{"compound": "InB7N8", "space_group": "Cmm2", "system": "at 4 GPa", "method": "DFT-LDA", "remark": "doubtful", "direction-averaged hole mass m_h (harmonic mean) [m₀]": 0.707}